SiO₂(101) surface (α-cristobalite) bearing 4.9 OH/nm² as single silanols, reaction O-ZnMe* + H → O-Zn* + CH4 (ligand's removal by a hydrogen atom; following O-H* + ZnMe2 → O-ZnMe* + CH4; the grafted Zn is bonded to one O of the surface), 1.63 nm² cell; r2SCAN+rVV10; ZPE contribution to the surface reaction barrier Ea, referenced to the adsorbed reactant 0.07 eV; zero-point energy correction to the transition-state energy relative to the separated reactants 0.08 eV; ΔZPE_ads before reaction 0.01 eV; zero-point vibrational energy (ZPVE) correction to the reaction energy between separated reactants and separated products 0.23 eV
gaseous MgH(NEt2), name: (diethylamido)hydridomagnesium; ωB97X-D3(BJ); E_ZPE 3.903 eV
4H-SiC (P6₃mc, hexagonal), F_C–Si_C complex, in its lowest form at each charge; HSE06 (remark: not checked against measurements); hydrostatic strain-induced shift in formation energy for charge state q = +1 at ΔV/V = -1.5%, with EF at the valence band maximum 400 meV; hydrostatic strain-induced shift in formation energy for charge state q = +1 at ΔV/V = +1.5%, with EF at the valence band maximum -394 meV; strain-induced shift in formation energy under -2% in-plane biaxial strain on (001), q = +1, EF = E_VBM 852 meV; strain-induced shift in formation energy under +2% in-plane biaxial strain on (001), q = +1, EF = E_VBM -754 meV; ΔE_form (-1% strain, uniaxial stress ∥ [100], q = +1, EF at VBM, most stable orientation) 53 meV; ΔE_form (+1% strain, uniaxial stress ∥ [100], q = +1, EF at VBM, most stable orientation) -232 meV
bare monoclinic WO3(001), ordered monolayer of the phosphonic acid C7H9O3P (R-PO(OH)2 → RPO3H* + H*, R = benzyl, H* on a surface anion), 1.84 molecules per nm², 1 per cell; optB88-vdW on rev-vdW-DF2 geometries (remark: not checked against measurements; protons moved, so the layer isn't quite the equation's product); energy change per molecule on reaction of the gas with the uncoated surface (negative if energy is released) -2.54 eV
the gas-phase protolysis HfI4 + CH3SH → Hf(CH3S)I3 + HI; ωB97X-D3(BJ); molar reaction entropy ΔrS at T = 298 K and p = 1 bar -0.8 J/(mol K); reaction zero-point energy change ΔE_ZPE -6.0 kJ/mol
a-Ga-Zn-O (cation ratio Ga:Zn = 1:5), Ga atom (with a share of the trapped electrons; neighbours O at 1.89, 1.92 and 1.94 Å; nearest metal Zn at 2.46 Å; 1.58 Å from the defect) at an O vacancy holding one H (charge -1; as H on metal; the missing O was bonded to 1 Ga and 3 Zn; nearest metals Ga at 1.6 Å, Zn at 1.7 Å, Zn at 2.1 Å, Zn at 2.2 Å and Zn at 3.0 Å); r2SCAN (remark: not checked against measurements; a learned potential made the glass; it may ionize in a larger cell; metals trap two of the electrons, and in HSE06 such forms are almost never as stable as charge +1; without the cell's charged background, about 0.2 eV higher per unit of positive charge; with the core hole its sign may differ); initial-state Ga 1s core-level binding energy shift relative to the Ga average in the defect-free film -0.29 eV; Ga 1s binding energy shift in the initial-state approximation, relative to the same atom without the defect -0.37 eV
TiRu (Pm3̄m, cubic), vacancy-assisted Na migration, on Ru's site, paired with a vacancy of Ru; PBEsol on r2SCAN geometries (remark: the same calculation in r2SCAN missed its lab check; an upper bound); activation energy of diffusion at a fixed vacancy concentration 3.92 eV
m-ZrO₂, C_O–Ga_Zr complex, charge +3, on the O site with 3 Zr at 2.05 to 2.16 Å; r2SCAN (remark: such values missed their lab check); O 1s initial-state CLS (binding-energy scale, perfect-crystal reference) of one atom at a distance of 5.2 Å from the defect centre 0.83 eV
gas-phase protolytic ligand exchange between Al(CH₃)₂Cl and HN(CH₃)₂ forming Al(N(CH₃)₂)(CH₃)Cl and CH₄; ωB97M-V//ωB97X-D3(BJ); κ_Eckart (highest TS, 100 °C) 2.8; κ_Eckart (highest TS, 200 °C) 1.9; κ_Eckart (highest TS, 300 °C) 1.6; κ_Eckart (highest TS, 400 °C) 1.4
the gas-phase oxidative addition IrCp + NH3 → IrH(NH2)Cp; ωB97M-V//ωB97X-D3(BJ); Eckart tunneling coefficient at the highest-lying TS of the triplet channel at 100 °C 1; Eckart tunneling coefficient at the highest-lying TS of the triplet channel at 200 °C 1; Eckart tunneling coefficient at the highest-lying TS of the triplet channel at 300 °C 1; Eckart tunneling coefficient at the highest-lying TS of the triplet channel at 400 °C 1
alpha-Al₂O₃, Hf_Al–Oᵢ complex, charge 0, spin 1/2, about C1 symmetry, nucleus: Al with 6 O at 1.84 to 2.00 Å, 1.84 Å from the atom with the most spin; HSE06 (remark: this charge is never the stable one); e²qQ/h of ²⁷Al 4.24 MHz; quadrupolar asymmetry parameter ηQ 0.40; Voronoi atomic spin population ρ -0.008 electrons; PAW-sphere s spin population of the atom -0.002 electrons; spin-up minus spin-down p occupation in the atom's PAW sphere -0.003 electrons; d contribution to the site's PAW-sphere spin magnetisation -0.001 electrons
amorphous In-Ga-Zn oxide (In:Ga:Zn = 2:1:1), metal with a share of the trapped electrons at interstitial H (charge -1; with two electrons trapped on metals); HSE06 ΔSCF on r2SCAN geometries (remark: not checked against measurements; a learned potential made the glass; most sites may ionize in a larger cell; some sites aren't minima in HSE06; most sites include a lasting rearrangement of the glass; most sites are probably less stable than at charge +1); 1-standard-deviation spread of the In 3d XPS chemical shift over the 45 sites at which that atom is indium 0.32 eV